Calculated properties

We ran HSE12 on CmCl3 (space group P63/m) and found that its net magnetic moment is 1.75 μB per atom. When Bi3Ga2AlCs3H3 (space group R3) is calculated with HSE06, the volume is 30.3 Å³ per atom.